Relaxed structures from a DFT study of interstitial H at the Frank partial of interstitial type in C (Fd-3m)

They can include metastable forms and reference structures, such as a clean host or a free molecule. Learned potentials proposed many of the starting structures, and made any amorphous part.

The defect in the dipole's cell (C624H, charge +1), relaxed in r2SCAN:
625
Lattice="13.1884 -13.3421 0.0001 13.2961 13.3421 0.0001 0 0 10.0687" pbc="T T T"
C 16.675 -8.15 0.005
C 16.703 -6.621 0.03
C 12.283 -6.46 0.007
C 9.328 -6.073 0
C 13.761 -5.957 0.022
C 9.311 -4.507 0.025
C 13.771 -4.416 0.048
C 10.79 -3.916 0.044
C 18.106 0.313 0.024
C 18.287 1.979 0.023
C 15.311 3.929 0.038
C 12.333 4.427 0.046
C 16.79 4.519 0.019
C 12.345 5.967 0.021
C 13.822 6.47 0.005
C 9.405 6.63 0.031
C 9.434 8.157 0.008
C 18.185 -6.248 0.053
C 18.211 -4.682 0.071
C 19.685 -4.317 0.078
C 15.267 -3.945 0.064
C 19.747 -2.732 0.096
C 15.286 -2.378 0.092
C 10.78 -2.346 0.076
C 7.78 -1.945 0.081
C 16.79 -1.904 0.112
C 12.287 -1.816 0.083
C 16.729 -0.275 0.127
C 12.297 -0.248 0.109
C 13.798 0.261 0.104
C 13.811 1.828 0.079
C 9.316 1.925 0.125
C 10.817 2.392 0.094
C 15.315 2.361 0.066
C 6.369 2.745 0.091
C 10.839 3.957 0.065
C 6.422 4.326 0.072
C 7.897 4.693 0.07
C 7.923 6.257 0.053
C 9.325 0.307 0.189
C 7.85 -0.162 0.294
C 5.332 -0.902 1.007
H 18.643 0.115 1.033
C 20.753 0.891 1.034
C 23.582 -1.255 1.149
C 3.878 -0.722 1.073
C 22.248 -0.712 1.104
C 3.868 0.714 1.095
C 22.22 0.723 1.087
C 2.533 1.26 1.145
C 12.998 -12.576 1.161
C 15.849 -10.582 1.206
C 11.586 -10.529 1.193
C 13.008 -10.007 1.206
C 8.631 -8.702 1.219
C 13.014 -8.492 1.234
C 10.09 -8.07 1.231
C 14.476 -8.009 1.248
C 7.134 -6.307 1.239
C 7.115 -4.75 1.243
C 4.122 -3.136 1.189
C 21.957 -3.114 1.232
C 23.452 -2.754 1.21
C 5.55 -2.39 1.181
C 24.912 1.277 1.157
C 20.541 2.387 1.187
C 4.157 3.117 1.225
C 21.982 3.14 1.192
C 18.991 4.757 1.241
C 18.972 6.314 1.238
C 11.633 8.018 1.249
C 16.016 8.078 1.229
C 13.094 8.501 1.233
C 17.473 8.708 1.217
C 13.101 10.015 1.206
C 14.522 10.537 1.19
C 14.493 12.073 1.153
C 13.112 12.585 1.161
C 17.394 -8.723 1.261
C 18.912 -6.848 1.313
C 10.071 -6.538 1.255
C 14.493 -6.486 1.275
C 15.979 -6.052 1.293
C 11.542 -5.964 1.27
C 20.414 -4.934 1.314
C 16.002 -4.498 1.318
C 11.536 -4.416 1.297
C 17.494 -4.081 1.336
C 8.565 -4.037 1.288
C 13.029 -3.893 1.311
C 8.533 -2.419 1.329
C 13.035 -2.338 1.337
C 10.033 -1.831 1.345
C 16.067 1.845 1.336
C 13.067 2.349 1.335
C 17.564 2.425 1.314
C 13.075 3.904 1.309
C 17.54 4.047 1.28
C 8.618 4.096 1.337
C 14.567 4.427 1.293
C 10.106 4.512 1.318
C 5.697 4.939 1.31
C 14.563 5.974 1.268
C 10.13 6.062 1.293
C 11.614 6.496 1.275
C 16.034 6.547 1.252
C 7.197 6.854 1.313
C 8.716 8.728 1.265
C 17.531 -2.473 1.377
C 14.546 -1.838 1.352
C 14.549 -0.266 1.372
C 10.058 -0.233 1.409
C 11.555 0.277 1.377
C 16.049 0.255 1.391
C 11.559 1.85 1.353
C 7.084 2.098 1.421
C 8.581 2.502 1.374
C 19.048 -2.099 1.455
C 7.12 0.436 1.664
C 19.148 -0.554 1.952
C 5.733 -0.067 2.156
C 20.44 0.045 2.253
C 4.637 1.048 2.343
C 13.673 -12.064 2.422
C 3.357 -2.73 2.435
C 3.252 -1.243 2.363
C 21.518 -1.054 2.372
C 1.863 -0.753 2.399
C 24.258 -0.75 2.412
C 1.856 0.757 2.406
C 24.248 0.76 2.403
C 22.856 1.248 2.374
C 22.749 2.736 2.439
C 12.44 12.072 2.424
C 13.713 -10.525 2.459
C 10.865 -10.034 2.456
C 15.156 -10.044 2.471
C 10.836 -8.53 2.484
C 15.193 -8.544 2.502
C 16.675 -8.15 2.522
C 12.286 -7.986 2.498
C 7.867 -6.743 2.498
C 16.703 -6.622 2.547
C 12.284 -6.46 2.524
C 9.328 -6.073 2.518
C 13.761 -5.957 2.539
C 9.311 -4.507 2.542
C 6.379 -4.32 2.489
C 6.322 -2.762 2.477
C 21.262 -2.523 2.495
C 4.863 2.521 2.477
C 19.783 2.767 2.48
C 19.727 4.328 2.49
C 16.794 4.515 2.537
C 21.186 5.061 2.485
C 12.345 5.967 2.538
C 16.778 6.082 2.514
C 13.822 6.47 2.522
C 9.405 6.629 2.549
C 18.239 6.75 2.497
C 13.821 7.995 2.497
C 9.435 8.156 2.526
C 18.216 8.288 2.483
C 15.27 8.538 2.482
C 10.917 8.552 2.504
C 15.243 10.042 2.454
C 10.956 10.051 2.475
C 12.398 10.533 2.46
C 18.185 -6.25 2.57
C 18.213 -4.684 2.589
C 13.771 -4.417 2.564
C 19.692 -4.33 2.598
C 10.79 -3.916 2.561
C 15.268 -3.947 2.582
C 19.76 -2.764 2.635
C 15.288 -2.381 2.61
C 10.78 -2.346 2.593
C 7.78 -1.945 2.598
C 16.793 -1.914 2.641
C 12.288 -1.816 2.6
C 12.3 -0.249 2.625
C 13.805 0.26 2.622
C 13.815 1.826 2.597
C 9.316 1.925 2.642
C 18.338 1.964 2.592
C 10.817 2.392 2.611
C 15.322 2.357 2.587
C 6.369 2.745 2.608
C 15.314 3.926 2.556
C 10.839 3.957 2.582
C 6.422 4.326 2.589
C 12.334 4.427 2.563
C 7.897 4.692 2.587
C 7.923 6.256 2.571
C 16.795 -0.306 2.697
C 9.325 0.307 2.706
C 7.85 -0.162 2.811
C 18.273 0.157 2.873
C 5.332 -0.902 3.524
C 3.878 -0.722 3.59
C 22.266 -0.711 3.637
C 3.868 0.714 3.612
C 22.249 0.727 3.615
C 20.799 0.904 3.558
C 12.999 -12.576 3.678
C 15.849 -10.582 3.723
C 11.587 -10.529 3.71
C 13.009 -10.007 3.723
C 8.634 -8.7 3.736
C 10.091 -8.069 3.748
C 4.122 -3.136 3.706
C 23.456 -2.755 3.731
C 5.55 -2.39 3.699
C 23.592 -1.257 3.676
C 2.533 1.26 3.662
C 24.914 1.277 3.675
C 20.562 2.395 3.703
C 4.156 3.117 3.742
C 21.987 3.143 3.71
C 16.016 8.078 3.746
C 17.473 8.708 3.734
C 13.101 10.015 3.724
C 14.522 10.537 3.708
C 14.494 12.073 3.671
C 13.113 12.584 3.679
C 17.394 -8.724 3.778
C 13.014 -8.492 3.751
C 14.475 -8.01 3.765
C 18.912 -6.849 3.83
C 10.071 -6.538 3.772
C 14.493 -6.488 3.792
C 7.134 -6.306 3.757
C 15.977 -6.055 3.81
C 11.542 -5.964 3.787
C 20.416 -4.938 3.835
C 7.115 -4.75 3.76
C 16 -4.504 3.836
C 11.536 -4.417 3.814
C 8.565 -4.037 3.805
C 13.029 -3.894 3.828
C 21.962 -3.116 3.754
C 8.533 -2.419 3.846
C 17.572 2.428 3.839
C 13.075 3.904 3.825
C 17.541 4.048 3.799
C 14.568 4.427 3.81
C 10.106 4.512 3.835
C 18.991 4.759 3.759
C 5.697 4.938 3.827
C 14.563 5.973 3.784
C 10.13 6.062 3.811
C 18.973 6.315 3.755
C 11.614 6.496 3.792
C 16.034 6.547 3.768
C 7.197 6.852 3.832
C 11.633 8.018 3.767
C 13.094 8.501 3.751
C 8.718 8.726 3.785
C 17.49 -4.09 3.856
C 17.527 -2.498 3.896
C 13.035 -2.339 3.854
C 10.033 -1.831 3.862
C 14.545 -1.84 3.869
C 14.55 -0.267 3.888
C 10.059 -0.233 3.926
C 16.049 0.243 3.916
C 11.555 0.277 3.893
C 11.56 1.85 3.87
C 16.072 1.841 3.854
C 7.084 2.098 3.938
C 13.068 2.349 3.851
C 8.581 2.502 3.891
C 8.618 4.095 3.854
C 19.028 -2.109 3.965
C 19.002 -0.437 4.237
C 7.12 0.436 4.181
C 5.733 -0.067 4.673
C 20.388 0.069 4.702
C 13.673 -12.064 4.941
C 3.252 -1.242 4.88
C 21.482 -1.047 4.878
C 1.863 -0.753 4.916
C 24.262 -0.75 4.934
C 1.856 0.757 4.924
C 24.254 0.761 4.925
C 4.637 1.048 4.861
C 22.867 1.251 4.896
C 12.442 12.071 4.944
C 13.713 -10.525 4.976
C 10.867 -10.033 4.975
C 15.156 -10.045 4.988
C 10.837 -8.529 5.002
C 15.193 -8.545 5.019
C 16.675 -8.151 5.039
C 12.287 -7.986 5.015
C 7.867 -6.742 5.015
C 12.284 -6.461 5.041
C 9.329 -6.073 5.035
C 6.38 -4.32 5.006
C 6.322 -2.762 4.994
C 3.357 -2.73 4.952
C 21.251 -2.518 5.007
C 4.863 2.521 4.995
C 22.753 2.738 4.958
C 19.786 2.769 4.995
C 19.728 4.329 5.006
C 21.187 5.062 5.002
C 16.777 6.084 5.03
C 13.822 6.47 5.038
C 18.239 6.751 5.013
C 13.821 7.996 5.014
C 9.435 8.155 5.044
C 18.216 8.288 5
C 15.27 8.539 4.999
C 10.917 8.551 5.022
C 15.243 10.042 4.971
C 10.957 10.05 4.994
C 12.399 10.533 4.979
C 16.703 -6.623 5.064
C 18.185 -6.251 5.088
C 13.761 -5.958 5.056
C 18.211 -4.688 5.106
C 9.311 -4.507 5.059
C 13.77 -4.418 5.082
C 19.688 -4.325 5.115
C 10.79 -3.916 5.078
C 15.266 -3.949 5.099
C 19.743 -2.748 5.142
C 15.285 -2.383 5.127
C 10.78 -2.346 5.11
C 7.779 -1.945 5.115
C 12.287 -1.816 5.116
C 12.298 -0.249 5.141
C 13.802 0.259 5.137
C 13.813 1.826 5.112
C 18.326 1.96 5.111
C 10.816 2.392 5.128
C 15.321 2.357 5.102
C 6.369 2.745 5.126
C 15.313 3.927 5.072
C 10.838 3.957 5.098
C 6.422 4.325 5.107
C 12.333 4.427 5.08
C 16.792 4.518 5.053
C 7.897 4.692 5.104
C 12.345 5.967 5.055
C 7.923 6.255 5.089
C 9.405 6.629 5.067
C 16.787 -1.918 5.159
C 16.778 -0.299 5.217
C 9.325 0.307 5.223
C 9.316 1.925 5.159
C 7.85 -0.162 5.327
C 18.252 0.174 5.343
C 5.332 -0.902 6.042
C 3.878 -0.722 6.108
C 22.246 -0.708 6.143
C 3.868 0.714 6.13
C 22.235 0.729 6.121
C 20.781 0.909 6.056
C 13 -12.576 6.198
C 15.849 -10.582 6.241
C 11.588 -10.529 6.228
C 13.009 -10.007 6.241
C 4.122 -3.136 6.223
C 23.45 -2.753 6.247
C 5.55 -2.39 6.216
C 23.58 -1.254 6.188
C 2.533 1.26 6.18
C 24.915 1.277 6.194
C 20.559 2.398 6.218
C 21.987 3.145 6.227
C 13.101 10.015 6.241
C 14.523 10.537 6.226
C 14.494 12.073 6.189
C 13.113 12.585 6.198
C 8.635 -8.699 6.253
C 17.394 -8.724 6.295
C 13.014 -8.492 6.268
C 10.091 -8.068 6.266
C 14.475 -8.01 6.283
C 18.912 -6.849 6.348
C 10.071 -6.537 6.289
C 14.492 -6.488 6.31
C 7.134 -6.306 6.273
C 15.977 -6.055 6.327
C 11.542 -5.964 6.305
C 20.412 -4.934 6.349
C 7.115 -4.75 6.277
C 11.536 -4.417 6.331
C 8.565 -4.037 6.322
C 13.028 -3.894 6.345
C 21.955 -3.112 6.268
C 4.156 3.116 6.259
C 13.073 3.905 6.341
C 17.537 4.052 6.314
C 14.565 4.429 6.325
C 18.99 4.76 6.274
C 5.697 4.938 6.344
C 14.562 5.975 6.301
C 10.13 6.062 6.328
C 18.972 6.316 6.272
C 11.614 6.496 6.31
C 16.033 6.549 6.285
C 7.196 6.854 6.349
C 11.633 8.018 6.284
C 16.016 8.079 6.263
C 13.094 8.501 6.268
C 8.715 8.729 6.301
C 17.473 8.708 6.251
C 15.998 -4.505 6.352
C 17.487 -4.09 6.372
C 17.522 -2.496 6.408
C 8.533 -2.419 6.363
C 13.033 -2.339 6.37
C 10.032 -1.832 6.379
C 14.54 -1.841 6.385
C 14.54 -0.267 6.404
C 10.057 -0.233 6.442
C 16.034 0.245 6.428
C 11.552 0.277 6.409
C 16.065 1.845 6.368
C 11.557 1.85 6.386
C 13.064 2.35 6.367
C 17.566 2.437 6.35
C 8.581 2.502 6.408
C 8.618 4.095 6.371
C 10.106 4.512 6.353
C 19.02 -2.094 6.462
C 7.084 2.098 6.455
C 18.985 -0.428 6.696
C 7.12 0.436 6.699
C 5.733 -0.067 7.191
C 20.374 0.073 7.201
C 3.252 -1.243 7.398
C 21.471 -1.043 7.388
C 1.863 -0.753 7.434
C 24.254 -0.749 7.448
C 1.856 0.757 7.442
C 24.246 0.761 7.44
C 4.637 1.048 7.378
C 22.855 1.25 7.409
C 13.673 -12.064 7.459
C 13.713 -10.525 7.494
C 10.865 -10.034 7.492
C 15.156 -10.045 7.506
C 10.836 -8.529 7.519
C 15.193 -8.545 7.536
C 12.286 -7.986 7.533
C 7.867 -6.742 7.532
C 6.379 -4.32 7.523
C 6.322 -2.762 7.511
C 3.357 -2.73 7.469
C 21.244 -2.514 7.52
C 4.863 2.521 7.512
C 22.75 2.737 7.474
C 19.783 2.773 7.507
C 19.726 4.331 7.521
C 21.186 5.063 7.518
C 16.775 6.087 7.546
C 18.239 6.752 7.53
C 13.821 7.995 7.531
C 18.216 8.289 7.517
C 15.27 8.538 7.517
C 10.916 8.552 7.539
C 15.243 10.042 7.489
C 10.954 10.052 7.509
C 12.397 10.533 7.495
C 12.437 12.072 7.46
C 16.675 -8.151 7.557
C 16.702 -6.623 7.582
C 12.283 -6.461 7.558
C 18.184 -6.25 7.605
C 9.328 -6.073 7.552
C 13.76 -5.958 7.573
C 18.209 -4.686 7.622
C 9.311 -4.507 7.577
C 13.769 -4.418 7.599
C 19.684 -4.319 7.629
C 10.789 -3.916 7.595
C 15.264 -3.949 7.615
C 19.737 -2.737 7.649
C 15.282 -2.383 7.643
C 10.779 -2.346 7.627
C 7.78 -1.945 7.633
C 12.285 -1.816 7.633
C 13.789 0.26 7.65
C 13.806 1.828 7.627
C 18.317 1.969 7.613
C 10.816 2.392 7.645
C 15.309 2.364 7.613
C 6.369 2.745 7.643
C 15.308 3.932 7.586
C 10.838 3.957 7.616
C 6.422 4.326 7.624
C 12.333 4.427 7.597
C 16.788 4.526 7.566
C 7.897 4.693 7.621
C 12.345 5.967 7.572
C 7.922 6.257 7.606
C 13.822 6.47 7.556
C 9.404 6.63 7.583
C 9.434 8.157 7.56
C 16.783 -1.916 7.67
C 16.762 -0.295 7.717
C 12.293 -0.248 7.656
C 9.325 0.307 7.74
C 9.316 1.925 7.676
C 7.85 -0.162 7.845
C 18.236 0.189 7.801
C 5.332 -0.902 8.559
C 3.878 -0.722 8.625
C 3.868 0.714 8.647
C 22.224 0.728 8.637
C 20.769 0.908 8.574
C 12.997 -12.576 8.714
C 11.585 -10.529 8.745
C 4.122 -3.136 8.741
C 5.55 -2.39 8.733
C 23.574 -1.253 8.703
C 22.237 -0.707 8.657
C 2.534 1.26 8.697
C 24.91 1.277 8.71
C 20.553 2.397 8.732
C 21.984 3.144 8.743
C 14.522 10.537 8.742
C 14.493 12.073 8.705
C 13.112 12.585 8.713
C 15.849 -10.582 8.758
C 13.008 -10.007 8.758
C 8.633 -8.7 8.77
C 17.394 -8.723 8.813
C 13.014 -8.492 8.786
C 10.09 -8.069 8.783
C 14.475 -8.01 8.8
C 10.071 -6.538 8.807
C 14.492 -6.488 8.827
C 7.133 -6.306 8.791
C 15.977 -6.054 8.844
C 11.542 -5.964 8.822
C 7.115 -4.75 8.794
C 11.535 -4.417 8.848
C 8.565 -4.037 8.839
C 21.953 -3.111 8.781
C 23.448 -2.752 8.762
C 17.545 2.462 8.843
C 4.157 3.117 8.777
C 17.531 4.059 8.824
C 14.565 4.429 8.843
C 18.988 4.761 8.789
C 14.562 5.974 8.819
C 10.129 6.062 8.845
C 18.972 6.316 8.789
C 11.614 6.496 8.827
C 16.033 6.548 8.803
C 11.633 8.018 8.801
C 16.016 8.078 8.781
C 13.093 8.501 8.785
C 8.714 8.73 8.816
C 17.473 8.708 8.768
C 13.101 10.015 8.758
C 18.911 -6.848 8.864
C 20.411 -4.93 8.865
C 15.998 -4.503 8.87
C 17.487 -4.088 8.888
C 13.028 -3.894 8.862
C 17.519 -2.493 8.923
C 8.533 -2.419 8.881
C 13.032 -2.339 8.888
C 10.032 -1.831 8.896
C 14.538 -1.839 8.9
C 14.526 -0.264 8.912
C 11.553 0.277 8.928
C 15.998 0.253 8.919
C 11.558 1.85 8.904
C 16.048 1.855 8.874
C 13.064 2.35 8.885
C 8.581 2.502 8.926
C 13.073 3.905 8.86
C 8.618 4.096 8.888
C 10.106 4.512 8.87
C 5.697 4.939 8.861
C 7.195 6.856 8.866
C 19.01 -2.088 8.976
C 10.058 -0.233 8.961
C 7.084 2.098 8.972
C 18.97 -0.42 9.181
C 7.12 0.436 9.216
C 5.733 -0.067 9.708
C 20.355 0.066 9.729
C 3.252 -1.243 9.915
C 21.467 -1.046 9.906
C 4.637 1.048 9.895
C 22.848 1.249 9.925
C 13.673 -12.064 9.975
C 13.712 -10.525 10.011
C 10.864 -10.035 10.009
C 15.156 -10.044 10.023
C 10.835 -8.53 10.036
C 12.286 -7.986 10.05
C 7.866 -6.743 10.05
C 6.38 -4.32 10.041
C 6.322 -2.762 10.028
C 3.357 -2.73 9.986
C 21.248 -2.516 10.036
C 1.863 -0.753 9.95
C 24.255 -0.749 9.962
C 1.856 0.757 9.958
C 24.242 0.76 9.957
C 4.863 2.521 10.029
C 22.746 2.736 9.991
C 19.779 2.766 10.017
C 19.723 4.327 10.038
C 21.185 5.061 10.035
C 18.239 6.751 10.048
C 13.821 7.995 10.049
C 18.216 8.288 10.035
C 15.27 8.538 10.034
C 15.243 10.042 10.006
C 10.954 10.051 10.025
C 12.397 10.533 10.011
C 12.437 12.072 9.975
C 15.193 -8.544 10.053
C 16.777 6.084 10.066
C 10.916 8.552 10.055
